{"compound": "diamond cubic elemental silicon", "space_group": "Fd-3m", "system": "substitutional Ge impurity neighboring H at an interstitial site (Ge_Si–Hᵢ), net spin 0 μB at charge +1 and 1 μB at charge 0", "method": "r2SCAN", "remark": "one charge is never the lowest (negative U)", "configuration coordinate displacement ΔQ for the +1/0 transition [amu^½ Å]": 0.49, "max. atomic displacement, +1/0 [Å]": 0.04}
{"compound": "wurtzite GaN", "space_group": "P63mc", "system": "N on Ga's site, net spin 1 μB at charge +1 and 0 μB at charge 0", "method": "r2SCAN", "configuration coordinate displacement ΔQ for the +1/0 transition [amu^½ Å]": 1.85, "max. atomic displacement, +1/0 [Å]": 0.30}
{"compound": "α-quartz silicon dioxide", "space_group": "P3₂21", "system": "substitutional Te impurity at the O site (TeO), net spin 1 μB at charge +3 and 2 μB at charge +2", "method": "DD-r²SCAN", "remark": "it has rearranged away from the named sites; an unsure charge correction", "configuration coordinate displacement ΔQ for the +3/+2 transition [amu^½ Å]": 8.57, "max. atomic displacement, +3/+2 [Å]": 0.60}
{"compound": "InGaZnO4", "space_group": "P2/m", "system": "N on O's site, with its cations ordered, on the O site with 2 Ga + 2 Zn neighbours at a mean 1.99 Å, net spin 2 μB at charge +3 and 1 μB at charge +2", "method": "HSE06", "remark": "one charge is never the lowest (negative U); the spin is unsure; an unsure charge correction", "configuration coordinate displacement ΔQ for the +3/+2 transition [amu^½ Å]": 5.19, "max. atomic displacement, +3/+2 [Å]": 0.41}
{"compound": "4H-SiC", "space_group": "P63mc", "system": "Be on C's site, on the quasi-cubic site of C, net spin 3 μB at charge +1 and 2 μB at charge 0", "method": "r2SCAN", "remark": "one charge is never the lowest (negative U); the same atoms are lower as another defect; the spin is unsure", "configuration coordinate displacement ΔQ for the +1/0 transition [amu^½ Å]": 1.10, "max. atomic displacement, +1/0 [Å]": 0.12}
{"compound": "beta-trisilicon tetranitride", "system": "Si interstitial (Siᵢ), net spin 1 μB at charge -3 and 0 μB at charge -4, in a metastable form at charge -3", "method": "HISS", "remark": "an unsure charge correction", "configuration coordinate displacement ΔQ for the -3/-4 transition [amu^½ Å]": 1.93, "max. atomic displacement, -3/-4 [Å]": 0.21}
{"compound": "bixbyite In2O3", "space_group": "Ia-3", "system": "Cu on In's site, on the In site with 6 O neighbours at a mean 2.18 Å, net spin 2 μB at charge 0 and 1 μB at charge -1, in a metastable form at charge -1", "method": "HSE06", "configuration coordinate displacement ΔQ for the 0/-1 transition [amu^½ Å]": 2.42, "max. atomic displacement, 0/-1 [Å]": 0.29}
{"compound": "α-Al2O3", "space_group": "R-3c", "system": "Ir on Al's site, net spin 0 μB at charge 0 and 1 μB at charge -1", "method": "r2SCAN", "configuration coordinate displacement ΔQ for the 0/-1 transition [amu^½ Å]": 1.85, "max. atomic displacement, 0/-1 [Å]": 0.24}
{"compound": "N vacancy near the interface of pseudomorphic Al₀.₂₅Ga₀.₇₅N on GaN(0001)", "system": "6.2 Å into the GaN from interface 2, the N face, (000-1), of GaN against Al0.25Ga0.75N, at a site bonded to 4 Ga", "method": "HSE06", "remark": "one site in one model; this method missed its lab check", "configuration coordinate displacement ΔQ for the +3/+1 transition [amu^½ Å]": 7.6}
{"compound": "monoclinic hafnium dioxide", "system": "F at an interstitial site neighboring H at an interstitial site (Fᵢ–Hᵢ), net spin 0 μB at charge 0 and 1 μB at charge -1", "method": "HISS", "remark": "one charge is never the lowest (negative U)", "configuration coordinate displacement ΔQ for the 0/-1 transition [amu^½ Å]": 2.51, "max. atomic displacement, 0/-1 [Å]": 0.20}
{"compound": "diamond-cubic germanium", "space_group": "Fd-3m", "system": "Ge interstitial (Geᵢ), net spin 0 μB at charge +2 and 1 μB at charge +1", "method": "HISS", "remark": "one charge is never the lowest (negative U)", "configuration coordinate displacement ΔQ for the +2/+1 transition [amu^½ Å]": 10.65, "max. atomic displacement, +2/+1 [Å]": 0.89}
{"compound": "an O vacancy near the interface of SiO2 on Si(110)", "system": "4.7 Å into the amorphous SiO2 from interface 2, at a site bonded to 2 Si", "method": "HSE06", "remark": "one site in one model; a metastable level; this method missed its lab check; includes rebonding", "configuration coordinate displacement ΔQ for the +2/+1 transition [amu^½ Å]": 8.1}
{"compound": "an N vacancy near the interface of Al2O3 on GaN(0001)", "system": "1.5 Å into the GaN from interface 1, the Ga face, (0001), of GaN against Al2O3, at a site bonded to 4 Ga", "method": "HSE06", "remark": "one site in one model; the defect moves or rebonds away from this site; includes a wider rearrangement of the stack; not converged with the cell's size; this method missed its lab check; includes rebonding", "configuration coordinate displacement ΔQ for the +3/+1 transition [amu^½ Å]": 13.3}